| Compound | Space group | System | Functional | Result |
|---|---|---|---|---|
| Ru7Cu | P4/mmm | - | WC | average DOS within approximately ±0.2 eV of the Fermi level 1.723 states/eV per atom |
| TaVB2 | R-3m | on the lattice of TaVC2 | DFT-LDA | average DOS within approximately ±0.2 eV of the Fermi level 0.235 states/eV per atom; mean Fermi velocity ⟨v_F⟩ 4.953 10⁵ m/s |
| δ-titanium mononitride | - | - | rev-vdW-DF2 | average DOS within approximately ±0.2 eV of the Fermi level 0.423 states/eV per atom; mean Fermi velocity ⟨v_F⟩ 6.997 10⁵ m/s |
| MgLi | R-3m | on the lattice of MgAg | DFT (PBEsol) | average DOS within approximately ±0.2 eV of the Fermi level 0.383 states/eV per atom; mean Fermi velocity ⟨v_F⟩ 8.651 10⁵ m/s |
| Au1 Ga1 Li2 | F-43m | - | MS2 | average DOS within approximately ±0.2 eV of the Fermi level 0.289 states/eV per atom; mean Fermi velocity ⟨v_F⟩ 10.63 10⁵ m/s |
| B6 Mo2 Ti1 | R-3m | - | r2SCAN meta-GGA | average DOS within approximately ±0.2 eV of the Fermi level 0.408 states/eV per atom |
| yttrium monoselenide | Fm-3m | constrained to the YS lattice | TPSS | average DOS within approximately ±0.2 eV of the Fermi level 0.429 states/eV per atom; mean Fermi velocity ⟨v_F⟩ 9.527 10⁵ m/s |
| L10-ordered MnGa | - | at 3 GPa | DFT-LDA | average DOS within approximately ±0.2 eV of the Fermi level 0.502 states/eV per atom; mean Fermi velocity ⟨v_F⟩ 4.915 10⁵ m/s; spin polarization P close to the Fermi level -28.34 %; maximum site-projected spin moment 2.414 μ_B |
| Cu2 Ni1 Zn1 | P4/mmm | - | r2SCAN meta-GGA | average DOS within approximately ±0.2 eV of the Fermi level 0.282 states/eV per atom; mean Fermi velocity ⟨v_F⟩ 6.408 10⁵ m/s |
| Mg2AuIn | Pmm2 | - | DFT (PBEsol) | average DOS within approximately ±0.2 eV of the Fermi level 0.328 states/eV per atom; mean Fermi velocity ⟨v_F⟩ 9.916 10⁵ m/s |
| As2 Cl2 Ru1 W1 | P-6m2 | - | DFT-LDA | average DOS within approximately ±0.2 eV of the Fermi level 0.495 states/eV per atom |
| AuSbCl2I2 | P3m1 | at 3 GPa | RPBE+D3 | average DOS within approximately ±0.2 eV of the Fermi level 0.434 states/eV per atom |